DFT results

compound & space group & system & theory & remark & result \\
\hline
monoclinic Ti-Co compound Ti₅Co₂ & C2/c & uniaxial strain ∥ [010]: +2%, transverse dimensions constant & HSE12s & - & calculated electronic band gap 0.0 eV \\
MnFe6 & C2/m & +3% uniaxial strain along [010] & PBEsol+DMFT & not the ground state & largest screened d-shell local moment in the paramagnetic phase 0.719 μ_B; max. d-shell μ_inst 2.180 μ_B; ratio of the quasiparticle effective mass to the band mass 1.999 \\